Simulation summary

the reaction CH₂C(C)CH₂* + O* → CH₂C(C)CH* + OH* on the Ru(10-15) surface was studied in optB88-vdW//rev-vdW-DF2 (remark: not checked against measurements), where its energy change of the surface reaction, each species adsorbed on its own equals 1.00 eV. The reaction GaMe3 → GaMe2* + Me* (GaMe3 = trimethylgallium) on OH-terminated amorphous Al₂O₃ (7.2 OH nm⁻²) (simulation cell cross-section 1.11 nm²) was studied in optB88-vdW//r2SCAN+rVV10 (remark: not checked against measurements; one patch of a glass that a learned potential made; other bonds change too; the slab has a lower form), where its final-state energy with products adsorbed, relative to reactants at infinite separation equals -0.63 eV. The reaction Hf(OtBu)4 → HfC16H36O4(H)* (in which the surface's O-H bond parts, with what it took from the surface in brackets; Hf(OtBu)4 = tetrakis(tert-butoxo)hafnium) on native oxide of molybdenum, modeled as amorphous MoO₃ with 4.1 OH per nm² (simulation cell cross-section 1.46 nm²) was studied in optB88-vdW//r2SCAN+rVV10 (remark: not checked against measurements; one patch of a glass that a learned potential made), where its ΔE, separated reactants → adsorbed products, annealed surface equals -2.48 eV. CH₃OH* → CH₂OH* + H* on Rh(111) was studied in RPBE//rev-vdW-DF2 (remark: not checked against measurements), where its energy change of the surface reaction, each species adsorbed on its own equals 0.12 eV. Within RPBE//r2SCAN+rVV10, the reaction AsH* → As* + H* (decomposition of an adsorbed fragment; the group's H moves to a surface Si atom that is two bonds from its site) bridging the two atoms of one dimer (Si and Si) on otherwise clean Si(001)-2×1 (2.36 nm² cell) (remark: not checked against measurements; its electronic state is in doubt; the path was followed in a higher electronic state) is found to have a reaction energy ΔE of -0.10 eV. Within HSE06-D3(BJ)//r2SCAN+rVV10, the reaction O-H* + HfCpCl3 → O-Hf(C5H5)Cl2* + HCl (HfCpCl3 = trichloro(cyclopentadienyl)hafnium) on OH-covered Cu₂O(100) (5.6 bridging OH per nm²), a model for native Cu oxide (simulation cell cross-section 1.43 nm²) (remark: not checked against measurements) is found to have a final-state energy with products adsorbed, relative to reactants at infinite separation of -1.06 eV, a ΔEr for non-interacting reactants going to non-interacting products of -0.86 eV and a desorption energy E_des of the gas-phase product of 0.20 eV. Within RPBE//rev-vdW-DF2, the reaction cyclo[CH(SiI3)CHCHCHCH]* → cyclo[CH(SiI2)CHCHCHCH]* + I* on Si-terminated TiSi(210) (axes b < c < a) (remark: not checked against measurements) is found to have an energy change of the surface reaction, each species adsorbed on its own of -0.63 eV. Within r2SCAN+rVV10, the reaction RuCp2 → C10H9Ru* + H* (by C-H scission, on the surface's metal atoms; RuCp2 = bis(cyclopentadienyl)ruthenium) at a full inhibitor layer of pyridine (bound by pyridine → C5H4N* + ½ H2; 4.5 per nm²), less one molecule per cell, on bare TiN(100) (1.78 nm² cell) (remark: not checked against measurements; other bonds change too; the inhibitors move aside, over an unknown barrier) is found to have a final-state energy with products adsorbed, relative to reactants at infinite separation of 1.23 eV.